At the PBE level, cubic copper(I) telluride shows a mass per unit volume of 7.178 g cm⁻³, a ⟨dNN⟩ of 2.675 Å, a lattice parameter a of 6.177 Å and a mean Te-site bond distance (CN = 8) of 2.675 Å. As measured, it has a = 6.11 Å (anti-CaF2 type). As measured, Cu2Te (hexagonal, P6/mmm) has a density of 7.27 g/cm³.
According to PBEsol, SnGe (F4̄3m) (under 4.5 GPa pressure) (remark: without LO-TO splitting) has a highest phonon wavenumber at q = 0 (without LO–TO splitting) of 250 cm⁻¹.
According to PBE+D3(BJ), lanthanum oxide (P6/mmm) (initial space group P6̄2m) has a relative energy vs. the P3̄m1 polymorph of 286.6 meV/atom.
At the PBEsol level, Sc₂AlGaO₆ (Cm) ((010) biaxial strain, ε = +2.4%) (remark: doubtful) shows a direction-averaged hole mass mh (harmonic mean) of 3.019 m₀.